Calculated properties

We ran r²SCAN on Mo3Ge2Si4 (P4/nmm) and found that its magnetic moment is 0.0 μ_B/atom. When half-Heusler ZrNiGe (F-43m) is calculated with r2SCAN+rVV10, the magnetic moment is 0.0 μ_B/atom. When Mn10RhPd33I2 (Amm2) is calculated with r²SCAN (remark: the magnetic order is undecided), the magnetic moment is 0.0 μ_B/atom. We ran r²SCAN on ZnHf4N3 (P63/mmc) and found that its magnetic moment is 0.0 μ_B/atom.